DFT results

With r²SCAN, we obtain for a (100)-oriented surface of tetragonal BaCdFP (P4/nmm, no. 129) (film 6.6 angstroms in thickness) an average nearest-neighbor distance of 2.555 angstrom, a slab thickness d between the centres of the outermost atoms of 4.569 angstrom and a minimum interatomic distance of 2.482 angstrom.
With PBEsol, we obtain for a (010)-oriented surface of monoclinic Al2As3In2P (Cm, no. 8) (film 6.2 angstroms in thickness) an average nearest-neighbor distance of 2.454 angstrom, a slab thickness d between the centres of the outermost atoms of 4.779 angstrom and a minimum interatomic distance of 2.366 angstrom.